DFT results

PBEsol at r²SCAN's lattice predicts that a fluorine-on-oxygen substitution (F<sub>O</sub>) in wurtzite beryllium oxide [P6<sub>3</sub>mc] (q = -1, point group Cs) has a shortest F–Be bond length at the defect of 1.500 Å.